Computed values

DFT (r2SCAN) predicts that Mg2Ni3P (R-3m) has a centre of the filled Ni d states of -2.27 eV.
r²SCAN+rVV10 predicts that orthorhombic Tl₂NiTe₂ (Pbam) has a net magnetic moment of 0.00 μB/atom.
optB86b-vdW gives β-GaO(OH) (Pmn2₁) a density of 5.30 g/cm³ and an energy above competing phases of 9 meV/atom. Measurements on GaO(OH) (phase not stated) find a density of 5.23 g/cm³ (orthorhombic).
r²SCAN+rVV10 predicts that monoclinic PbSeO₃ (P2₁/m) has a density of 7.14 g/cm³, an energy above competing phases of -63 meV/atom and a cohesive energy of 4.03 eV/atom. Experimentally, PbSeO3 (P21/m) has a density of 7 g/cm³ (monoclinic, 298 K).
DFT (r2SCAN) gives trigonal Li₃Zr₅N₇ (P3m1) a net magnetic moment of 0.00 μB/atom.
r²SCAN+rVV10 predicts that MnZn2P2 (Fdd2) has a largest altermagnetic splitting of 0.37 eV, a mean altermagnetic splitting of 0.059 eV and a lead of the best altermagnetic order over the best other of 78.6 meV per magnetic atom.
DFT (r2SCAN) predicts that Cr3Si-type V₃Ni (no spin) has a density of 7.05 g/cm³, a cohesive energy of 4.83 eV/atom and a states at Fermi level of 1.245 per eV per atom.
DFT (PBE) gives monoclinic CrSn₂ (C2/c) a formation energy of 0.13 eV/atom.
PBEsol, harmonic predicts that tetragonal NaOs₂P₂ (I4/mmm) (element: Os) has a lowest optical phonon at Γ (negative if imaginary) by PBEsol of 121 cm⁻¹, a highest phonon at Γ without the LO shift by PBEsol of 439 cm⁻¹, a lowest phonon among the waves that double the cell (negative if imaginary) by PBEsol of 64 cm⁻¹, a most imaginary phonon (negative, or 0 if there is none) by PBEsol of 0 cm⁻¹, a top of the phonon spectrum by PBEsol of 439 cm⁻¹ and a mean phonon frequency by PBEsol of 236 cm⁻¹.
DFT (r2SCAN) gives hexagonal YAl₃C₃ (P6₃/mmc) a bulk modulus of 168 GPa.
DFT (r2SCAN) predicts that monoclinic CuPtAsS₃ (P2₁) has a density of 6.98 g/cm³, a cohesive energy of 3.86 eV/atom and a states at Fermi level of 0.216 per eV per atom.
DFT (r2SCAN) predicts that monoclinic Be₇B₂Se₁₀ (C2) has a shear modulus of 58 GPa and a Young's modulus of 139 GPa.
r²SCAN+rVV10 predicts that trigonal VCl₂ (P3̄1c) has a net magnetic moment of 0.00 μB/atom.
r²SCAN+D4 predicts that tetragonal Cl₂·H₂O (I4̄) has a formation energy of -0.67 eV/atom.
r²SCAN+rVV10 predicts that trigonal LaCrOsO₆ (P3̄1c) has a formation energy of -2.28 eV/atom.
diffusion Monte Carlo on cohesion (with LDA's fixed nodes, against r²SCAN+rVV10) predicts that tetragonal BrF₅ (I4) has a correction by diffusion Monte Carlo to the cohesive energy of -0.26 eV per atom.
DFT (r2SCAN) gives Rb2Tl7Br9 (Amm2) a density of 5.06 g/cm³, an energy above competing phases of 49 meV/atom and a cohesive energy of 2.71 eV/atom.
r²SCAN+U gives triclinic Pb₂FeOsO₆ (P1̄) a formation energy of -1.38 eV/atom.
r²SCAN+rVV10 gives monoclinic ordered Zr₀.₅Ti₀.₅NCl (P2₁/m) (no spin) a volume of 18.2 Å³/atom.
DFT (r2SCAN) gives tetragonal Hf₃Pd₂ (I4/mmm) (no spin) a bulk modulus of 135 GPa.
r²SCAN+rVV10 gives monoclinic Ba₂CoAs₂ (C2/m) a largest atomic moment of 2.07 μB, a magnetisation of 0.00 T and a lead of parallel spins over the best other order of -38 meV per magnetic atom.
r²SCAN+U gives monoclinic MnV₂O₅ (C2/c) a largest atomic moment of 4.07 μB, a magnetisation of 0.96 T and a lead of parallel spins over the best other order of 10 meV per magnetic atom.
HSE06+D3 predicts that monoclinic Hg₃S₂ (C2/m) has a calculated least direct gap of 1.56 eV, a calculated band gap with spin-orbit coupling of 0.94 eV, a density of 9.23 g/cm³ and an energy above competing phases of 40 meV/atom.
hybrid DFT (HSE06) predicts that CaMnTc2O6 (R3) has a largest atomic moment of 4.21 μB, a magnetisation of 0.51 T and a lead of parallel spins over the best other order of -152 meV per magnetic atom.
DFT (r2SCAN) gives URh2Sn (I4/mmm) a largest atomic moment of 2.06 μB, a magnetisation of 0.41 T, a size of the spin polarisation at Fermi level of 43 % and a lead of parallel spins over the best other order of 22 meV per magnetic atom.
DFT (PBE) gives orthorhombic BaCaCdSb₂ (Cmc2₁) a volume of 33.8 Å³/atom.
DFT (LDA) predicts that orthorhombic TaReGe (Ima2) (compare: mixture) has a volume in LDA of 15.11 Å³ per atom and a formation energy in LDA of -0.226 eV per atom.
DFT (r2SCAN) predicts that cubic ordered MnSe₀.₂₅S₀.₇₅ (P4̄3m) has a net magnetic moment of 0.00 μB/atom.
DFT (r2SCAN) gives tetragonal RbIn₂Cl₂F₅ (I4/mmm) a formation energy of -2.46 eV/atom.
r²SCAN+U predicts that monoclinic CaCo₃(P₂O₇)₂ (P2₁/c) has a density of 3.78 g/cm³ and an energy above competing phases of -3 meV/atom.
r²SCAN+rVV10 gives Ag2SrO2 (I41/amd) a formation energy of -1.31 eV/atom.
r²SCAN+U predicts that tetragonal CoF₄ (I4₁md) has a spin polarisation of a current along its best direction of 0.0 %, a largest altermagnetic splitting of 0.00 eV, a mean altermagnetic splitting of 0.000 eV and a lead of the best altermagnetic order over the best other of -1.7 meV per magnetic atom.